{"compound": "amorphous mixed oxide of indium, gallium and zinc in the atomic proportions 1:3:2", "system": "Ga atom (bonded to 4 O; 3.72 Å from the defect) at an O vacancy holding two H (charge 0; as two H on metals; the missing O was bonded to 2 In, 1 Ga and 1 Zn; nearest metals In at 1.6 Å, Ga at 1.8 Å, Zn at 2.7 Å, In at 3.3 Å and Ga at 3.8 Å)", "method": "LAK on r2SCAN geometries", "remark": "such values missed their lab check; a learned potential made the glass; the structure isn't a minimum in HSE06; includes a lasting rearrangement of the glass", "⁷¹Ga QCC (C_Q) [MHz]": -18.8}
{"compound": "Nb/h-BN free-standing monolayer with a pentagon-heptagon grain boundary, tilt angle 21.8°, homoelemental B-B bonds (one Nb atom)", "system": "where it lands from below", "method": "r2SCAN+rVV10", "remark": "this method missed its lab check", "vertical displacement from the sheet midplane, upward positive [angstrom]": -1.78}